crystal; symmetry; functional; result; experiment
VMo4Rh5; Pmmm, No. 47; r2SCAN; ρλ figure of merit along the worst transport axis 9.39 ×10⁻¹⁶ Ω m²; -
La2IrPdAs2O2; P-4m2, No. 115; r2SCAN; atomic volume 18.6 A^3/atom; -
Mn3Co; P4/mmm, No. 123; r2SCAN; "imaginary part of the dielectric constant due to interband transitions at 3 eV 21; imaginary part of the dielectric constant due to interband transitions at 5 eV 7.4"; -
C36H20F4N10O8; P-1, No. 2; r2SCAN+rVV10; "C–H nearest-neighbor distance 1.08 Å; C–N nearest-neighbor distance 1.17 Å; O–N nearest-neighbor distance 1.22 Å; C–F nearest-neighbor distance 1.34 Å; C–C nearest-neighbor distance 1.38 Å"; -
CsRbBeF4; P21/m, No. 11; r2SCAN + spin-orbit coupling; "spin splitting of the valence band 0.00 meV; valence-band spin-splitting coefficient α 0.00 eV Å; energy separation of the spin-split conduction bands 0.00 meV; spin-splitting coefficient α for conduction electrons 0.00 eV Å"; -
Pt5AlSn; P4/mmm, No. 123; r2SCAN; "colour parameter L* 83; a* coordinate in CIELAB color space 3; color parameter b* -5; C* 5"; -
KRaAsS4; P21/m, No. 11; r2SCAN+rVV10; "mean Bader effective charge QB of K 0.85 e; mean Bader effective charge QB of Ra 1.55 e; mean Bader effective charge QB of As 1.18 e; mean Bader effective charge QB of S -0.90 e"; -
Na2U3Po6; C2/m, No. 12; r2SCAN+rVV10; "magnetisation μ0M 0.23 T; spin polarization at EF 100 %"; -
CaLa2ZrO6; R-3, No. 148; r2SCAN; "magnitude of CQ(La) 109 MHz; highest-frequency La NQR line 23.4 MHz; EFG tensor eigenvalue Vzz for Zr -1.88 ×10²¹ V/m²; η of the EFG at Zr 0.00; magnitude of CQ(Zr) 8.01 MHz; highest-frequency Zr NQR line 2.40 MHz"; -
Li3Pb2NpS6; C2/m, No. 12; r2SCAN; E_f -1.22 eV per atom; -
Ba5Bi2O2; P4/mmm, No. 123; r2SCAN+rVV10 shifted to the HSE06 gap; "static index of refraction (electronic only) 2.88; clamped-ion dielectric permittivity ε(∞) 8.29; optical constant n at 589 nm 3.13; optical anisotropy Δn in the long-wavelength limit 0.208; Δn(589 nm) 0.044; direct optical absorption onset E_onset at 1 μm⁻¹ 0.98 eV"; -
Cs2Na2ZrTe4; C222, No. 21; r2SCAN+rVV10; atomic volume 42.6 A^3/atom; -
LaRh6Sn4; P-6m2, No. 187; r2SCAN; "unscreened plasma energy of the conduction electrons 3.17 eV; minimum unscreened plasma energy over polarizations 3.11 eV; position of the lowest plasmon resonance 14.42 eV; solar absorptivity of the opaque material 44 %; visible light transmission (VLT) through a 10 nm film 24 %; width of the hyperbolic region 0.00 eV"; -
PrMnSi; P4/nmm; r2SCAN; E_f -0.60 eV per atom; -
Tl2PbPuF8; Pmmm, No. 47; r2SCAN shifted to the HSE06 gap; "refractive index na at 589 nm 1.81; RI at 589 nm (along b) 1.81; refractive index along the c axis at 589 nm 1.82"; -
TmCo2Ge2; I4/mmm, No. 139; r2SCAN; total magnetic moment without the 4f contribution 0.00 μB per formula unit; -
NpOF; Pmmn, No. 59; r2SCAN; magnetization M 0.00 Bohr magnetons per atom; -
CmZnSbO; P4/nmm, No. 129; r2SCAN; "5s-projected electron count per Sb site in the occupied bands 1.7; normalized first moment of the occupied Sb 5s projected density of states about the VBM -9.66 eV; 5p-projected electron count per Sb site in the occupied bands 4.3; normalized first moment of the occupied Sb 5p projected density of states about the VBM -2.88 eV; 2p-projected electron count per O site in the occupied bands 4.8; normalized first moment of the occupied O 2p projected density of states about the VBM -4.94 eV"; -
Y4BiN3; P63/mmc, No. 194; r2SCAN; bulk modulus 124 GPa; -
ScTiGa2; P4/mmm, No. 123; r2SCAN; bulk modulus 102 GPa; -
Ba3TiAs4; Pnma, No. 62; r2SCAN+rVV10; "average Bader volume of Ba 28.9 Å^3; average Bader volume of Ti 12.5 Å^3; average Bader volume of As 36.4 Å^3"; -
Ca3Mg2Au2P4; P-3m1, No. 164; r2SCAN; "imaginary part of the dielectric constant due to interband transitions at 3 eV 10; imaginary part of the dielectric constant due to interband transitions at 5 eV 11"; -
Tl5CoCl8; I-4m2, No. 119; r2SCAN+U+rVV10; "electron mass m* in the basal (ab) plane 38 m_0; effective electron mass in the c direction 14 m_0"; -
Sr3Mg2Zn; P4/mmm, No. 123; r2SCAN; "magnitude of CQ(Zn) 0.205 MHz; highest-frequency Zn NQR line 0.062 MHz"; -
Sr5Mo2P7; P-1, No. 2; r2SCAN+rVV10 shifted to the HSE06 gap; "static index of refraction (electronic only) 3.36; clamped-ion dielectric permittivity ε(∞) 11.3; optical constant n at 589 nm 3.39; optical anisotropy Δn in the long-wavelength limit 0.264; Δn(589 nm) 0.443; direct optical absorption onset E_onset at 1 μm⁻¹ 1.09 eV"; -
BaCu2GeS4; I-42m, No. 121; r2SCAN; "5p-projected electron count per Ba site in the occupied bands 6.0; normalized first moment of the occupied Ba 5p projected density of states about the VBM -12.88 eV; 3d-projected electron count per Cu site in the occupied bands 9.8; normalized first moment of the occupied Cu 3d projected density of states about the VBM -1.81 eV; 4s-projected electron count per Ge site in the occupied bands 1.2; normalized first moment of the occupied Ge 4s projected density of states about the VBM -11.05 eV"; -
C16H22Fe3N2O20P4; P-1, No. 2; r2SCAN+rVV10; "magnetisation μ0M 0.066 T; spin polarization at EF 2 %"; -
CsBa2Co2F11; I-4m2; r2SCAN+U; theoretical minimum direct band gap 2.52 eV; -
MnRh5Ga4; P4/mmm, No. 123; r2SCAN; "magnetisation μ0M 0.40 T; spin polarization at EF 7 %"; -
GdCuSb2; P4/nmm, No. 129; r2SCAN; "5d-projected electron count per Gd site in the occupied bands 2.3; gadolinium 5d band centre (filled states only, Fermi level at zero) -2.86 eV; 4f-projected electron count per Gd site in the occupied bands 7.1; gadolinium 4f band centre (filled states only, Fermi level at zero) -5.67 eV; 3d-projected electron count per Cu site in the occupied bands 9.8; copper 3d band centre (filled states only, Fermi level at zero) -3.18 eV"; -
BaYPd4In2; P-6m2, No. 187; r2SCAN; "ratio of absorption cross-section to particle volume for a small sphere suspended in water at wavelengths of 400 to 700 nm 29 μm²/μm³; ratio of absorption cross-section to particle volume for a small sphere suspended in water at wavelengths of 700 to 1350 nm 5.0 μm²/μm³"; -
strontium; P63/mmc, No. 194; r2SCAN; theoretical Eg 0.00 eV; Sr (phase not stated): band gap = 0 eV (metallic, no gap)